{"formula": "hafnium carbide", "sg": "Fm-3m, cubic", "case": "Cl_i diffusion, ground state Cl on a C site with the C atom pushed out, 1 bar Cl2, dilute limit, no compound formation", "xc": "RPBE + harmonic transition-state theory on rescaled r²SCAN geometries and vibrations", "remark": "not checked against measurements; a lower path may have been missed", "log10 of the permeability in atoms/(m s) (100 °C)": -112.3, "log10 of the permeability in atoms/(m s) (400 °C)": -54.6, "log10 of the permeability in atoms/(m s) (800 °C)": -27.8}
{"formula": "NbSi2", "sg": "P6222", "case": "O migration by the interstitial mechanism, in the fastest direction, within the (001) plane, under 1 bar each of H2O and H2, as if the solution stayed dilute and no compound formed", "xc": "r²SCAN + harmonic transition-state theory", "remark": "not checked against measurements; reaching this path from the most stable site may cost more", "log10 of the permeability in atoms/(m s) (100 °C)": -13.4, "log10 of the permeability in atoms/(m s) (400 °C)": 1.3, "log10 of the permeability in atoms/(m s) (800 °C)": 8.4}
{"formula": "Nb4N3", "sg": "I4/mmm", "case": "B migration by the interstitial mechanism, on the way B takes a site of N and pushes that atom out, in the fastest direction, within the (001) plane, under 1 bar each of B2H6 and H2, as if the solution stayed dilute and no compound formed", "xc": "RPBE + harmonic transition-state theory on rescaled r²SCAN geometries and vibrations", "remark": "not checked against measurements; a lower path may have been missed; beyond the dilute limit, so only a formal value", "log10 of the permeability in atoms/(m s) (100 °C)": -19.2, "log10 of the permeability in atoms/(m s) (400 °C)": 1.8, "log10 of the permeability in atoms/(m s) (800 °C)": 11.7}
{"formula": "platinum", "sg": "Fm-3m, cubic", "case": "Ar_i diffusion, ground state Ar on a Pt site with the Pt atom pushed out, 1 bar Ar, dilute limit, no compound formation", "xc": "r²SCAN+rVV10 + harmonic transition-state theory on rescaled r²SCAN geometries and vibrations", "remark": "not checked against measurements; run without spin, though r2SCAN would give the crystal moments; the small cell strains the interstitial, raising its energy; the small cell strains the saddle, raising its energy; the barrier differs much at the rougher settings that chose the path; reaching this path from the most stable site may cost more", "log10 of the permeability in atoms/(m s) (100 °C)": -139.4, "log10 of the permeability in atoms/(m s) (400 °C)": -70.4, "log10 of the permeability in atoms/(m s) (800 °C)": -38.4}